Within r²SCAN, the Ti-N pair (Ti on Ru's site and interstitial N) in Ru (P63/mmc) (96-site supercell, 1.98 Å apart, sharing 4 host neighbours, N beside 5 Ru) (remark: not checked against measurements) is found to have a binding energy (positive if they attract) of 0.937 eV.

Within PBEsol on rescaled r2SCAN geometries, the interstitial-substitutional B-F pair, with F replacing Mo and displaced from the ideal lattice site, in molybdenum (Im-3m, cubic) (108-site supercell, 1.47 Å apart, sharing no host neighbours, B beside 5 Mo, F beside 5 Mo) (remark: not checked against measurements; may include binding to the vacancy beside F; the interaction reaches far, so further shells and periodic images may matter) is found to have a binding energy (positive if they attract) of 1.973 eV.

Within PBEsol on rescaled r2SCAN geometries, the substitutional-interstitial As-H pair (As on the Si site) in nickel monosilicide (Pnma, orthorhombic) (MnP type structure, 96-site supercell, 3.39 Å apart, sharing no host neighbours, H beside 3 Ni and 2 Si) (remark: not checked against measurements) is found to have a binding energy (positive if they attract) of -0.023 eV.